PbB2O3F2 [P31m] by r²SCAN → no 1.798, refractive index nc (E ∥ c) 1.805
Ba(AsF6)2 [P1] by r²SCAN → RI for light linearly polarised in the direction θ = 42° (from z), φ = 174° (from x) 1.423, RI for light linearly polarised in the direction θ = 48° (from z), φ = 6° (from x) 1.429, RI for light linearly polarised in the direction θ = 84° (from z), φ = −89° (from x) 1.436
CsTmSiS4 [P2_12_12_1] by r²SCAN → refractive index na (E ∥ a) 2.158, refractive index for light polarized along the b axis 2.119, refractive index nc (E ∥ c) 1.953
SrCu2SiS4 [I-42m] by r²SCAN → no 2.581, refractive index nc (E ∥ c) 2.364
BaP10 [Cmc21] by r²SCAN → refractive index na (E ∥ a) 3.087, refractive index for light polarized along the b axis 2.636, refractive index nc (E ∥ c) 3.110
AgZnGaS3 [Cm] by r²SCAN → refractive index for light polarized along the b axis 2.425, RI for light linearly polarised in the direction θ = 55° (from z), φ = 0° (from x) 2.464, RI for light linearly polarised in the direction θ = 35° (from z), φ = 180° (from x) 2.482
BaSrMgP2 [Cmc2_1] by r²SCAN and r²SCAN+rVV10 → refractive index na (E ∥ a) 2.743, refractive index for light polarized along the b axis 2.661, refractive index nc (E ∥ c) 2.737
MgAl2TeSe3 [P1] by r²SCAN → RI for light linearly polarised in the direction θ = 78° (from z), φ = −94° (from x) 2.297, RI for light linearly polarised in the direction θ = 78° (from z), φ = −2° (from x) 2.299, RI for light linearly polarised in the direction θ = 17° (from z), φ = 131° (from x) 2.338
Pb15TiO17 [Pmm2] by r²SCAN → refractive index na (E ∥ a) 2.500, refractive index for light polarized along the b axis 2.518, refractive index nc (E ∥ c) 2.386
MgHg2Se2S [Cmc2_1] by r²SCAN → refractive index na (E ∥ a) 2.697, refractive index for light polarized along the b axis 2.690, refractive index nc (E ∥ c) 2.689
Y3CuSiSe7 [P6_3] by r²SCAN → no 2.845, refractive index nc (E ∥ c) 2.781
Te2SO7 [Pmn2_1] by r²SCAN → refractive index na (E ∥ a) 1.970, refractive index for light polarized along the b axis 1.943, refractive index nc (E ∥ c) 1.966
Y4Ti2Nb2O15 [Imm2] by r²SCAN → refractive index na (E ∥ a) 2.382, refractive index for light polarized along the b axis 2.321, refractive index nc (E ∥ c) 2.306
HfTiO4 [P2_12_12] by r²SCAN → refractive index na (E ∥ a) 2.394, refractive index for light polarized along the b axis 2.384, refractive index nc (E ∥ c) 2.269; vs experimental value: HfTiO4 (orthorhombic, Pbcn): refractive index = 2.08 (film, at 550 nm, as deposited, XPS Hf:Ti 0.48:0.52)
MgTe [R3m] by r²SCAN → no 2.224, refractive index nc (E ∥ c) 2.236
CaCu2F8 [I422] by r²SCAN → no 1.598, refractive index nc (E ∥ c) 1.676